DFT results

Formula, Case, Method, Remark, ⁶⁷Zn C_Q [MHz]
a-InGaZnO₄, "Zn atom (bonded to 5 O; 2.01 Å from the defect) at an O vacancy (charge +2; the missing O was bonded to 2 In and 2 Zn; nearest metals Zn at 2.0 Å, In at 2.2 Å, In at 2.5 Å, Zn at 2.6 Å and Ga at 3.1 Å)", HSE06 on r2SCAN geometries, "such values missed their lab check; a learned potential made the glass; includes a lasting rearrangement of the glass; the sign means little, as η is near 1", -21.5